Computed values

Ta2Ce2C3 (space group C2/m) was studied in DFT-r2SCAN, where its rigidity modulus equals 124 GPa and its E equals 303 GPa.
Within r2SCAN+rVV10, In2Se3 (space group P31m) is found to have a rigidity modulus of 13 GPa and an E of 34 GPa.
Pd2Ca5Ge (space group I4/mcm) was studied in DFT-r2SCAN, where its rigidity modulus equals 20 GPa and its E equals 51 GPa.
Within r2SCAN+rVV10, V3TlO8 (space group P2_1/m) is found to have a rigidity modulus of 21 GPa and an E of 54 GPa.
Within DFT-r2SCAN, Al2Re10W3V5 (space group I4/mmm) is found to have a rigidity modulus of 147 GPa and an E of 379 GPa.
V2Al7Be2RbO18 (space group R-3m) was studied in DFT-r2SCAN, where its rigidity modulus equals 40 GPa and its E equals 100 GPa.
Within DFT-r2SCAN, Pb2ZnSi2O7 (space group P42/mnm) is found to have a rigidity modulus of 28 GPa and an E of 77 GPa.
Within DFT-r2SCAN, GaTlO2 (space group P-1) is found to have a rigidity modulus of 32 GPa and an E of 77 GPa.
Gd2B5 (space group P2_1/c) was studied in DFT-r2SCAN, where its rigidity modulus equals 97 GPa and its E equals 231 GPa.
Within DFT-r2SCAN, Hg3Zn3Se4S2 (space group I-42d) is found to have a rigidity modulus of 22 GPa and an E of 58 GPa.
NbNi6Si (space group Pm-3m) was studied in DFT-r2SCAN, where its rigidity modulus equals 102 GPa and its E equals 266 GPa.
Within DFT-r2SCAN, Mo2Mn3NiN6 (space group R3m) is found to have a rigidity modulus of 127 GPa and an E of 326 GPa.
Within DFT-r2SCAN, NiCaNa2 (space group Cmcm) is found to have a rigidity modulus of 8 GPa and an E of 20 GPa.
Hf6NTe2 (space group P2_1) was studied in DFT-r2SCAN, where its rigidity modulus equals 29 GPa and its E equals 75 GPa.
Within r2SCAN+rVV10, K3Li2Ag4Sb3S12 (space group I-4) is found to have a rigidity modulus of 14 GPa and an E of 36 GPa.
alpha-cobalt sulfate was studied in r2SCAN+U, where its rigidity modulus equals 44 GPa and its E equals 111 GPa.